First-principles data

Formula, System, Method, Remark, Electric quadrupole interaction constant eQV_zz/h of O-17 [MHz]
m-hafnia, "La-Li pair (La_Hf–Liᵢ), charge +1, spin 1/2, about C1 symmetry, nucleus: O with 3 Hf at 2.03 to 2.13 Å, 2.74 Å from the atom with the most spin", DD-PBE0 on HSE06 geometries, "the sign means little, as η is near 1", 0.69